PBEsol ΔSCF on r2SCAN+rVV10 geometries gives a Si atom (in a molecule with no bond to the surface; bonded to 2 H and 2 N) of intact adsorbed SiH2(NMe2)2 on α-cristobalite SiO2(101) surface with 4.9 single silanol groups per nm² (adsorbate coverage of 0.61 per nm²) (remark: not checked against measurements) a core-level Si 2p3/2 binding-energy shift (relative to Si bonded to 2 H and 2 N in gaseous SiH2(NMe2)2) of 0.46 eV. HSE06 ΔSCF on r2SCAN+rVV10 geometries gives a Si atom (in H8NSi3; bonded to 2 H and N, and to N of the surface) of the adsorbed product of the step N-H* + SiH3(NSi2H6) → N-SiH2(NSi2H6)* + H2 on β-Si3N4(0001) slab terminated by 6.0 NH2 and 6.0 NH per square nanometer of surface (adsorbate coverage of 0.67 per nm²) (remark: not checked against measurements; the product may have lower forms) a Si 2p3/2 binding energy shift relative to Si bonded to 3 H and N in gas-phase SiH3(NSi2H6) of -1.76 eV.